First-principles data

Ge5S2Se3 (space group R-3m) by PET-OMat-S (machine-learned potential) -> softest optical mode frequency at q = 0 (negative if unstable) -118.3 1/cm
ZnSiAs₂ (zinc silicon arsenide) (space group I4̄2d, no. 122), in the unit cell of CdSiAs₂ by PET-OMat-S (machine-learned potential) -> softest optical mode frequency at q = 0 (negative if unstable) 74.02 1/cm
Ag1 Fe2 In1 Te4 (space group I4̄2m, no. 121) by MACE-MPA-0 (machine-learned potential) -> softest optical mode frequency at q = 0 (negative if unstable) 48.50 1/cm
Na1 Sb1 (space group P4/mmm, no. 123), in the unit cell of NaBi by optB88-vdW -> softest optical mode frequency at q = 0 (negative if unstable) 101.4 1/cm